Calculated properties

We ran rev-vdW-DF2 on cyclo-C(CH$_2$CH$_3$)CH(O)CHCHCH adsorbed on Rh(100) and found that its shortest C–Rh bond length between adsorbate and surface is 2.11 angstrom, its shortest O–Rh bond length between adsorbate and surface is 2.09 angstrom, its longest intra-adsorbate C-C bond length is 1.54 angstrom and its d(C–O) in the adsorbate is 1.44 angstrom.